With HSE06 on r2SCAN+rVV10 geometries, we obtain for a substrate-free ZrO$_2$ film 6 cation layers thick, cut parallel to the (110) plane of the tetragonal P42/nmc crystal (indexed on a 3.6 × 3.6 × 5.2 Å cell, with 2 HF taken up on each face per 26 Å² cell) (remark: not checked against measurements; sensitive to the arrangement of H; the k-mesh can miss a band edge) an electron affinity from the bulk CBM, averaged over both surfaces of 2.65 eV. Calculations on a substrate-free HfO$_2$ film 6 cation layers thick, cut parallel to the (112) plane of the tetragonal P42/nmc crystal (indexed on a 3.6 × 3.6 × 5.2 Å cell, bare, held to its symmetry) with r2SCAN+rVV10 (remark: not checked against measurements; keeps its phase only while its symmetry is held; the k-mesh can miss a band edge) yield an electron affinity from the bulk CBM, averaged over both surfaces of 1.17 eV. With r2SCAN+rVV10, we obtain for a free-standing (100) film of 6 cation layers cut from rutile (P42/mnm) TiO2 (2×2 cell, with 8 H2O taken up on each face per 54 Å² cell) (remark: not checked against measurements; some molecules are loosely bound and turn easily; sensitive to the arrangement of H; the k-mesh can miss a band edge) an electron affinity from the bulk CBM, averaged over both surfaces of 4.01 eV. With HSE06 on r2SCAN+rVV10 geometries, we obtain for a free-standing (001) slab of monoclinic (P21/c) Hf$_{0.5}$Zr$_{0.5}$O$_2$ with 6 cation layers (Hf and Zr in alternate planes, bare) (remark: not checked against measurements; the k-mesh can miss a band edge) an E$_{EA}$ from the bulk CB edge on the high-vacuum-level side of the film of 3.02 eV and a bulk-referenced electron affinity (lower-vacuum-level side) of 2.92 eV. With HSE06 on r2SCAN+rVV10 geometries, we obtain for a free-standing (0001) film of 6 cation layers cut from layered hexagonal (P63/mmc) AlN (indexed on a 3.3 × 3.3 × 4.1 Å cell, bare) (remark: not checked against measurements; the k-mesh can miss a band edge) an electron affinity from the bulk CBM, averaged over both surfaces of 0.66 eV.